DFT results

Crystal  Space group  Functional  Result
W3Ge  P4/nmm  r²SCAN  density 16.68 g/cm³; cohesive energy 6.89 eV/atom; states at Fermi level 0.20 per eV per atom
BiGeS4  P21212  r²SCAN+rVV10  formation energy -0.36 eV/atom